Compound & Symmetry & Method & Cell volume per atom [Å³ per atom] \\
\hline
Mg2Zn3CdSe4Te2 & Cm & MACE-MPA-0 (machine-learned potential) & 28 \\